DFT results

crystal & space group & system & functional & remark & result \\
\hline
MnNiSn & F-43m & (110) surface, 4.1 Å film & GGA-PBEsol & - & E$_{surf}$ 1.5 J/m² \\
MgTl$_2$SnS$_4$ & I-42m & titanium incorporated on the tin sublattice, 1 in 4 & r²SCAN & - & a-axis length 7.907 Å; lattice parameter c 6.523 Å; average of the 4 shortest interatomic distances from the doping site 2.280 Å; per-atom volume change ΔV/V$_0$ -0.741 % \\
HfTiGe2Se8 & I-4 & - & r²SCAN & - & electronic density of states near the Fermi level (within about 0.4 eV) 0.266 states/eV per atom; E$_{mix}$ (ref. HfGeSe$_4$ and TiGeSe$_4$, both I41/a) 3.300 meV/atom \\
lithium uranium bromide Li2UBr6 & P-31c, No. 163 & 2D slab, 2-layer & HISS & not the ground state & E$_{vac}$ − E$_{CBM}$ 4.3 eV \\